{"compound": "NbAu2", "space_group": "P6/mmm", "system": "Zn substituting for Nb, 1 in 9", "method": "r²SCAN+SOC", "remark": "doubtful", "energy of substitution [eV]": 1.08}
{"compound": "HfZr4Zn5", "space_group": "P4/mmm", "system": "Ta substituting for Hf, 1 in 4", "method": "HSE06 hybrid DFT", "remark": "doubtful: it includes the strain energy of another functional's geometry", "energy of substitution [eV]": 0.93}
{"compound": "Sr3Sc4O9", "space_group": "R3", "system": "Hg dopant on a Sc site (site 2 of 4), 1/8 substitution", "method": "DFT-LDA", "remark": "doubtful: it includes the strain energy of another functional's geometry", "energy of substitution [eV]": 9.54}
{"compound": "ordered InAs0.75Sb0.25", "space_group": "P-4m2", "system": "S dopant on an As site (site 2 of 2), 1/12 substitution", "method": "GGA-PBEsol", "remark": "doubtful", "energy of substitution [eV]": -0.47}
{"compound": "stannite-type copper zinc tin sulfide", "system": "Bi dopant on a Cu site, 1/10 substitution", "method": "r2SCAN meta-GGA", "energy of substitution [eV]": 3.16}
{"compound": "Ta2W4Mo", "space_group": "R-3m", "system": "Mn dopant on a W site (next to 3 Mo, 4 Ta and 7 W), 1/16 substitution", "method": "GGA-PBEsol", "energy of substitution [eV]": 0.40}
{"compound": "TaCo2Al", "space_group": "Fm-3m", "system": "Y dopant on a Ta site, 1/8 substitution", "method": "r2SCAN meta-GGA", "energy of substitution [eV]": 1.20}
{"compound": "Rb3MgH5", "space_group": "I4/mcm", "system": "In dopant on a Mg site, 1/4 substitution", "method": "r²SCAN+D3(BJ)", "energy of substitution [eV]": 2.48}